{"formula": "Ir₂Rh₃", "sg": "P1̄", "case": "neutral rhodium vacancy (V_Rh) (site 3 of 3), 30-atom cell, Rh-rich", "xc": "LDA", "remark": "doubtful: it includes the strain energy of another functional's geometry", "formation energy [eV]": 2.65}
{"formula": "rhombohedral Ni₃C", "case": "rhenium replacing nickel (Re_Ni), 1 in 24", "xc": "HSE06", "substitution energy [eV]": 0.59}
{"formula": "TiRhPtZn", "sg": "I-4m2", "case": "(100) surface, 8.0 Å film", "xc": "r²SCAN", "mean distance to the nearest neighbour [Å]": 2.600, "distance between the film's outermost nuclei [Å]": 6.529, "shortest distance between two atoms [Å]": 2.516}
{"formula": "Hf₃Zr₇Ga₃Sb₃", "sg": "P6̄2m", "case": "neutral hafnium-on-zirconium antisite (Hf_Zr) (15-fold site), 32-atom cell", "xc": "HSE06", "density of states within about 0.4 eV of the Fermi level [states/eV per atom]": 0.431}
{"formula": "BaIr", "sg": "P6₃/mmc", "xc": "GGA-PBEsol", "formation energy [eV per atom]": -0.15}
{"formula": "Zr₂PtSi₂", "sg": "Immm", "xc": "r²SCAN", "lattice constant a [Å]": 3.798, "lattice constant b [Å]": 5.389, "lattice constant c [Å]": 8.265}
{"formula": "Ba₂SnP₂", "sg": "P2₁/c", "xc": "r²SCAN", "mean electron effective mass [electron masses]": 0.55}
{"formula": "ErIr₂Si₂", "sg": "I4/mmm", "case": "neutral erbium vacancy (V_Er), 25-atom cell", "xc": "GGA-PBEsol", "remark": "doubtful", "density of states within about 0.4 eV of the Fermi level [states/eV per atom]": 0.952}
{"formula": "6R-TaSe2", "sg": "R3m", "case": "Zr substituting for Ta (site 1 of 2), 1 in 8", "xc": "rVV10", "remark": "doubtful: the cell isn't fully relaxed", "density of states within about 0.4 eV of the Fermi level [states/eV per atom]": 0.553}
{"formula": "ordered Mg₀.₂₅Cd₀.₇₅S", "sg": "P4̄m2", "case": "selenium replacing sulfur (Se_S) (next to 2 Cd and 2 Mg), 1 in 16", "xc": "LDA", "remark": "doubtful: it includes the strain energy of another functional's geometry", "substitution energy [eV]": 0.46}
{"formula": "Pt5Cu2Ga", "sg": "Pbam", "case": "(100) surface, 5.4 Å film", "xc": "GGA-PBEsol", "work function [eV]": 5.14}
{"formula": "L12 CoPt₃", "case": "beryllium replacing cobalt (Be_Co), 1 in 8", "xc": "r²SCAN", "substitution energy [eV]": -0.47}
{"formula": "Mn₃PtS₈", "sg": "R3̄m", "case": "neutral manganese-on-sulfur antisite (Mn_S) (next to 3 Mn), 24-atom cell", "xc": "rVV10", "mean outward shift of the defect site's first shell of neighbours [Å]": 0.478, "largest shift of a host atom [Å]": 0.519}
{"formula": "alpha-Mg₂SiO₄", "xc": "OFR2", "remark": "doubtful: it includes the strain energy of another functional's geometry", "formation energy [eV per atom]": -2.86, "measured": "formation enthalpy -519.8 kcal/mol (forsterite)"}
{"formula": "CaLaPd2As2", "sg": "P-3m1", "case": "(11-20) surface, 4.3 Å film", "xc": "r²SCAN", "surface energy [J/m²]": 1.18}
{"formula": "ordered Mg₀.₃₇₅Zn₀.₆₂₅S₀.₆₂₅Te₀.₃₇₅", "sg": "P3m1", "case": "arsenic replacing sulfur (As_S) (site 5 of 5), 1 in 15", "xc": "r²SCAN", "substitution energy [eV]": 2.07}
{"formula": "ordered Cd₀.₂₅Mg₀.₂₅Hg₀.₂₅Zn₀.₂₅S", "sg": "C2", "xc": "MS0", "remark": "doubtful: it includes the strain energy of another functional's geometry", "energy of mixing from CdHg2ZnS4 and CdMg2ZnS4 in the C2 structure [meV/atom]": 2.855}
{"formula": "Sc₃PdAg₃O₈", "sg": "C2/m", "case": "copper replacing silver (Cu_Ag) (site 2 of 2), 1 in 6", "xc": "AK13", "calculated gap between filled and empty levels [eV]": 0.974}
{"formula": "MgLaPd₂Al", "sg": "P4/nmm", "case": "(100) face, 10.7 Å film", "xc": "r2SCAN+rVV10", "calculated band gap [eV]": 0.00}
{"formula": "ordered Ge₀.₆₂₅Si₀.₃₇₅", "sg": "Amm2", "case": "neutral silicon-on-germanium antisite (Si_Ge) (site 3 of 4), 48-atom cell, Ge-rich", "xc": "PET-OMAD-S (machine-learned potential)", "formation energy [eV]": -0.03}
{"formula": "Mg₆GaSn", "sg": "P4/mmm", "case": "neutral gallium-on-magnesium antisite (Ga_Mg) (next to 8 Mg and 4 Sn), 32-atom cell, from the pure elements", "xc": "HSE06", "remark": "doubtful: it includes the strain energy of another functional's geometry", "formation energy [eV]": 0.18}
{"formula": "Sc3RuGa2Al2Zn", "sg": "Amm2", "xc": "r²SCAN", "calculated band gap [eV]": 0.00}
{"formula": "Co3Ni2O8", "sg": "C2/m", "xc": "vdW-DF", "net magnetic moment [μB per atom]": 0.38}
{"formula": "GeSi₂", "sg": "P6₃/mmc", "case": "antimony replacing germanium (Sb_Ge), 1 in 12", "xc": "r²SCAN", "calculated widest gap near the Fermi level [eV]": 0.289, "calculated gap between filled and empty levels [eV]": 0.000}
{"formula": "Cu₃AsS₄", "sg": "P4̄3m", "case": "germanium replacing arsenic (Ge_As), 1 in 4", "xc": "PET-MAD-S 1.6 (machine-learned potential)", "substitution energy [eV]": -1.25}
{"formula": "RbGeF₂Cl", "sg": "P2₁/m", "case": "(010) face, 18.0 Å film", "xc": "PET-MAD-S 1.6 (machine-learned potential)", "surface energy [J/m²]": 0.17}
{"formula": "Y₂IrSi", "sg": "Amm2", "case": "(010) face, 8.3 Å film", "xc": "optB88-vdW", "work function [eV]": 3.02}
{"formula": "Cu2HgSnTe4", "sg": "I-42m", "case": "Br substituting for Te, 1 in 16", "xc": "HSE06", "calculated gap between filled and empty levels [eV]": 0.000}
{"formula": "Nb", "sg": "Fd3̄m", "case": "(111) face, 6.6 Å film", "xc": "r²SCAN", "work function [eV]": 4.42, "measured": "Nb (bcc, Im-3m): work function 3.88 eV (single crystal, (111) face, thermionic emission)"}
{"formula": "rutile GeO₂", "case": "niobium replacing germanium (Nb_Ge), 1 in 8", "xc": "DD-PBE0", "calculated widest gap near the Fermi level [eV]": 2.139, "calculated gap between filled and empty levels [eV]": 1.966, "net spin moment of the cell [μB]": 1, "largest spin moment on one atom [μB]": 0.548, "measured": "undoped GeO2 (rutile, P42/mnm): band gap 4.68 eV"}
{"formula": "PdSi₃P₄", "sg": "I4̄2m", "case": "neutral phosphorus-on-silicon antisite (P_Si) (site 1 of 2), 32-atom cell, from the pure elements", "xc": "rSCAN", "remark": "doubtful: it includes the strain energy of another functional's geometry", "formation energy [eV]": 1.57}
{"formula": "CoCl3", "sg": "P-31m", "case": "sheet, 3 layers", "xc": "HISS", "calculated band gap [eV]": 4.02}